First-principles data

Q: What does rigid-ion Morse (force field) give for Sn2GeSiO8 (P-4m2)?
A: The volume is 23.6 Å3/atom.

Q: What does DFT (PBE) give for FePdAs (P-62m)?
A: The volume is 15.3 Å3/atom.

Q: What does PET-MAD-S 1.6 (machine-learned potential) give for Ba2ScTaO6 (Amm2) (ε_[010] = +0.5%, uniaxial)?
A: The volume is 14.1 Å3/atom.

Q: What does PBE+D3(BJ) give for TiSnSe4 (P3m1) (ε_[0001] = +0.75%, uniaxial)?
A: The volume is 23.7 Å3/atom.